{"formula": "Zn2MgCuSe4", "sg": "I-42m", "xc": "r2SCAN", "E_f [eV atom⁻¹]": -0.77}